| Crystal | Symmetry | Theory | Formation energy [eV per atom] |
|---|---|---|---|
| PdNiAs | P-62m, No. 189 | HSE06 | -0.5 |
| Ti2Ru3Sb2 | R3m, No. 160 | r2SCAN | -0.7 |
| ZrTaC | R3m, No. 160 | HSE06 | -0.7 |
| Ag3AsS2Te2 | C2, No. 5 | r2SCAN | -0.1 |
| Ca4Ir2InGaN2 | I4/mmm, No. 139 | rMS-RPBEl | -0.4 |
| Be4Se3O | P-43m, No. 215 | HSE06 | -1.1 |
| Sr2ZnCdO2Te2 | Cm, No. 8 | BEEF-vdW | -1.6 |
| BaAl2PbO6 | R-3, No. 148 | r2SCAN | -2.5 |
| TiMoN | P4/mmm, No. 123 | SCAN+rVV10 | -1.0 |
| HfSnTe4 | I-4, No. 82 | PET-OMAD-S (machine-learned potential) | -0.2 |
| ScBr2Cl | C2/m, No. 12 | PET-OMat-S+D3(BJ) (machine-learned potential) | -2.2 |
| Ba2Tl2O5 | Ima2 | MACE-MPA-0 (machine-learned potential) | -1.7 |